DFT results

Crystal; Symmetry; System; Theory; Remark; Total magnetic moment per atom [μB/atom]
Sr2Cr2O5; Pmmm; ferromagnetic; revTPSS; doubtful; 0.6